Simulation summary

Compound & Symmetry & Functional & Result \\
\hline
BaFeSi & Cmcm & r2SCAN+rVV10 & mean atomic volume 28.1 Å³ per atom \\
C$_{12}$H$_8$N$_2$O$_6$S & P2$_1$ & r2SCAN+rVV10 & average net Bader charge per C atom 0.02 e; average net Bader charge per H atom 0.12 e; average net Bader charge per O atom -0.77 e; average net Bader charge per N atom 0.40 e; average net Bader charge per S atom 2.66 e \\
Hf3Cu6Ga5 & Immm & r²SCAN & gallium 4p occupation number per atom 2.7; occupied Ga 4p band centre relative to E$_F$ -3.35 eV \\
LaCeY2N4 & P2/m & r²SCAN & cerium 4f occupation number per atom 1.0; occupied Ce 4f band centre relative to E$_F$ -0.92 eV; yttrium 4d occupation number per atom 1.4; occupied Y 4d band centre relative to E$_F$ -2.65 eV; nitrogen 2p occupation number per atom 4.0; occupied N 2p band centre relative to E$_F$ -2.58 eV \\
CsTl$_2$PbBr$_5$ & Immm & r2SCAN+rVV10 shifted to the HSE06 gap & lowest photon energy with direct absorption coefficient α$_{dir}$ ≥ 1 μm⁻¹ 3.08 eV; computed absorption onset relative to the band gap 0.02 eV; lowest photon energy with direct absorption coefficient α$_{dir}$ ≥ 10 μm⁻¹ 3.47 eV; direct-transition absorption coefficient α(589 nm) 0.00 per μm; ideal PCE at 0.5 μm absorber thickness (direct transitions only) 3.7 % \\
La$_2$Ni$_4$RhSb$_3$ & P-4m2 & r²SCAN & orbital-resolved DOS at E$_F$ for La 5d (eV⁻¹ per La atom) 0.65; orbital-resolved DOS at E$_F$ for La 4f (eV⁻¹ per La atom) 0.11; orbital-resolved DOS at E$_F$ for Ni 3d (eV⁻¹ per Ni atom) 0.98; orbital-resolved DOS at E$_F$ for Rh 4d (eV⁻¹ per Rh atom) 2.00; orbital-resolved DOS at E$_F$ for Sb 5s (eV⁻¹ per Sb atom) 0.028; orbital-resolved DOS at E$_F$ for Sb 5p (eV⁻¹ per Sb atom) 0.44 \\
EuPtAs & I4$_1$md & r²SCAN & europium electric field gradient (V$_{zz}$) 1.14 ×10²¹ V/m²; asymmetry parameter of the electric field gradient at Eu 0.61; magnitude of C$_Q$(Eu) 24.9 MHz; Eu NQR frequency ν$_{NQR}$ (highest line) 7.03 MHz; arsenic electric field gradient (V$_{zz}$) -6.87 ×10²¹ V/m²; asymmetry parameter of the electric field gradient at As 0.11 \\
Cs2KNbTe4 & I-42m & r2SCAN+rVV10 & mean atomic volume 43.6 Å³ per atom \\